Computed values

Formula, Method, Remark, Result
single Y atom on unsupported 1H-phase MoS2 monolayer with one Mo atom removed, HSE06+rVV10 on r2SCAN+rVV10 geometries, not checked against measurements; a trap on the path costs more to leave; leaving the opening costs more; this method shows no barrier at that structure, "ΔE‡ for passage through the sheet, relative to the landing site -0.06 eV"
Rh adatom on a free-standing InSe monolayer containing a single top-layer Se vacancy, rev-vdW-DF2 on r2SCAN+rVV10 geometries, "not checked against measurements; a trap on the path costs more to leave; from below, a trap on the path costs more to leave", "through-layer migration barrier for an atom landing on the upper face, relative to its landing site 1.05 eV; activation energy for passing through the sheet from below, starting from the landing site 0.13 eV"
one Sb atom on free-standing graphene with a divacancy, RPBE on r2SCAN+rVV10 geometries, not checked against measurements; leaving the opening costs more, "ΔE‡ for passage through the sheet, relative to the landing site 1.18 eV"
one Fe atom on a free-standing pristine WS2 monolayer with the trigonal prismatic 1H structure, r2SCAN+rVV10, not checked against measurements, "ΔE‡ for passage through the sheet, relative to the landing site 2.61 eV"
"one Pd atom on free-standing pristine monolayer 1H-WSe2, at 4% biaxial tension", RPBE on r2SCAN+rVV10 geometries, not checked against measurements, "ΔE‡ for passage through the sheet, relative to the landing site 2.59 eV"
Mg (single atom) / free-standing pristine 1L 1T-HfSe2, r2SCAN+rVV10, not checked against measurements; may not be converged, "ΔE‡ for passage through the sheet, relative to the landing site 3.23 eV"
one Ta atom on substrate-free monolayer 1H-WSe2 with an isolated O_Se point defect in the top Se sublayer, RPBE on r2SCAN+rVV10 geometries, "not checked against measurements; a trap on the path costs more to leave; from below, a trap on the path costs more to leave; the highest hop lies on one face, not in the crossing; assumes that the spin changes freely", "through-layer migration barrier for an atom landing on the upper face, relative to its landing site 1.99 eV; activation energy for passing through the sheet from below, starting from the landing site 0.03 eV"
"one Mn atom on free-standing graphene with a single C vacancy, at 2% biaxial tension", RPBE on r2SCAN+rVV10 geometries, not checked against measurements, "ΔE‡ for passage through the sheet, relative to the landing site 2.28 eV"